Calculated properties

Compound & System & Theory & Remark & C_Q(⁷¹Ga) [MHz] \\
\hline
low-density a-InGaZnO4 (ρ = 5.24 g/cm³) & Ga atom (bonded to 4 O; 3.63 Å from the defect) at interstitial H (charge -1; as a hydroxyl; nearest metals In at 2.5 Å, In at 2.7 Å, Zn at 2.8 Å, In at 2.8 Å and In at 3.1 Å) & LAK on r2SCAN geometries & such values missed their lab check; a learned potential made the glass; metals trap two of the electrons, and in HSE06 such forms are almost never as stable as charge +1; includes a lasting rearrangement of the glass & 17.5 \\